Calculated properties

CH3NC(CH3)NCH2 adsorbed on Al-terminated NiAl(100) by RPBE//rev-vdW-DF2 (remark: the same calculation in rev-vdW-DF2 missed its lab check on binding energies) -> harmonic-oscillator adsorption free energy at 10 Pa, 200 °C -1.44 eV, harmonic-oscillator adsorption free energy at 10 Pa, 300 °C -1.13 eV, harmonic-oscillator adsorption free energy at 10 Pa, 400 °C -0.82 eV
AlF3 adsorbed on Rh(100) by r2SCAN+rVV10//rev-vdW-DF2 (remark: the same calculation in rev-vdW-DF2 missed its lab check on binding energies) -> harmonic-oscillator adsorption free energy at 10 Pa, 200 °C -0.56 eV, harmonic-oscillator adsorption free energy at 10 Pa, 300 °C -0.33 eV, harmonic-oscillator adsorption free energy at 10 Pa, 400 °C -0.10 eV
CH3N(CH3)CH2CHCH2 on the Ni/Si-terminated NiSi(010) surface (b < a < c setting) by optB88-vdW//rev-vdW-DF2 (remark: the same calculation in rev-vdW-DF2 missed its lab check on binding energies) -> harmonic-oscillator adsorption free energy at 10 Pa, 200 °C -1.24 eV, harmonic-oscillator adsorption free energy at 10 Pa, 300 °C -0.92 eV, harmonic-oscillator adsorption free energy at 10 Pa, 400 °C -0.59 eV
SiH3Br on a C54 TiSi2(131) surface terminated by both Si and Ti atoms (indexed with a < b < c) by RPBE//rev-vdW-DF2 (remark: the same calculation in rev-vdW-DF2 missed its lab check on binding energies; some starts fell apart, so it may be short-lived) -> harmonic-oscillator adsorption free energy at 10 Pa, 200 °C 0.45 eV, harmonic-oscillator adsorption free energy at 10 Pa, 300 °C 0.70 eV, harmonic-oscillator adsorption free energy at 10 Pa, 400 °C 0.94 eV
Al(CH3CH(CH2)CH3)2I adsorbed on Al/Cu-terminated η2-CuAl(001) (axes b < c < a) by r2SCAN+rVV10//rev-vdW-DF2 (remark: the same calculation in rev-vdW-DF2 missed its lab check on binding energies) -> harmonic-oscillator adsorption free energy at 10 Pa, 200 °C -0.67 eV, harmonic-oscillator adsorption free energy at 10 Pa, 300 °C -0.36 eV, harmonic-oscillator adsorption free energy at 10 Pa, 400 °C -0.06 eV
cyclo-CH2CH2CH2CH2CH2CH2CH2CH2 adsorption structure on Ir(100) by optB88-vdW//rev-vdW-DF2 (remark: the same calculation in rev-vdW-DF2 missed its lab check on binding energies) -> harmonic-oscillator adsorption free energy at 10 Pa, 200 °C 0.20 eV, harmonic-oscillator adsorption free energy at 10 Pa, 300 °C 0.45 eV, harmonic-oscillator adsorption free energy at 10 Pa, 400 °C 0.70 eV
Al(C2H5)Cl2 adsorbed on the Al/Ru-terminated RuAl(110) surface by rev-vdW-DF2 (remark: this method missed its lab check on binding energies) -> harmonic-oscillator adsorption free energy at 10 Pa, 200 °C -0.98 eV, harmonic-oscillator adsorption free energy at 10 Pa, 300 °C -0.70 eV, harmonic-oscillator adsorption free energy at 10 Pa, 400 °C -0.42 eV
Zr(N(CH3)2)3Cp adsorbed on Si-terminated ZrSi2(021) (axes c < a < b) by r2SCAN+rVV10//rev-vdW-DF2 (remark: the same calculation in rev-vdW-DF2 missed its lab check on binding energies) -> harmonic-oscillator adsorption free energy at 10 Pa, 200 °C 0.17 eV, harmonic-oscillator adsorption free energy at 10 Pa, 300 °C 0.51 eV, harmonic-oscillator adsorption free energy at 10 Pa, 400 °C 0.84 eV
Al(N(CH3)2)2(dmap) adsorbed on Al-terminated Ni2Al3(10-11), dmap: 1-dimethylamino-2-propoxide by rev-vdW-DF2 (remark: this method missed its lab check on binding energies) -> harmonic-oscillator adsorption free energy at 10 Pa, 200 °C -1.39 eV, harmonic-oscillator adsorption free energy at 10 Pa, 300 °C -1.05 eV, harmonic-oscillator adsorption free energy at 10 Pa, 400 °C -0.72 eV
HCN adsorbed on the Al/Cu-terminated (101) surface of θ-CuAl2 by rev-vdW-DF2 (remark: this method missed its lab check on binding energies) -> harmonic-oscillator adsorption free energy at 10 Pa, 200 °C -0.24 eV, harmonic-oscillator adsorption free energy at 10 Pa, 300 °C 0.02 eV, harmonic-oscillator adsorption free energy at 10 Pa, 400 °C 0.27 eV
Al(N(CH3)2)Br2 adsorbed on Al-terminated D023-ZrAl3(110) by r2SCAN+rVV10//rev-vdW-DF2 (remark: the same calculation in rev-vdW-DF2 missed its lab check on binding energies) -> harmonic-oscillator adsorption free energy at 10 Pa, 200 °C -1.45 eV, harmonic-oscillator adsorption free energy at 10 Pa, 300 °C -1.16 eV, harmonic-oscillator adsorption free energy at 10 Pa, 400 °C -0.87 eV
MoO2I on the Mo/Si-terminated (110) surface of tetragonal MoSi2 by r2SCAN+rVV10//rev-vdW-DF2 (remark: the same calculation in rev-vdW-DF2 missed its lab check on binding energies) -> harmonic-oscillator adsorption free energy at 10 Pa, 200 °C -3.51 eV, harmonic-oscillator adsorption free energy at 10 Pa, 300 °C -3.21 eV, harmonic-oscillator adsorption free energy at 10 Pa, 400 °C -2.91 eV
CH4 adsorbate on a Sc/Si-terminated ScSi(010) slab (bulk axes c < a < b) by rev-vdW-DF2 (remark: this method missed its lab check on binding energies) -> harmonic-oscillator adsorption free energy at 10 Pa, 200 °C 0.64 eV, harmonic-oscillator adsorption free energy at 10 Pa, 300 °C 0.82 eV, harmonic-oscillator adsorption free energy at 10 Pa, 400 °C 0.99 eV
Ru(chd)(CO)3 adsorbed on Ru/Si-terminated CsCl-type RuSi(110), chd: 1,3-cyclohexadiene by rev-vdW-DF2 (remark: this method missed its lab check on binding energies) -> harmonic-oscillator adsorption free energy at 10 Pa, 200 °C -0.33 eV, harmonic-oscillator adsorption free energy at 10 Pa, 300 °C -0.02 eV, harmonic-oscillator adsorption free energy at 10 Pa, 400 °C 0.28 eV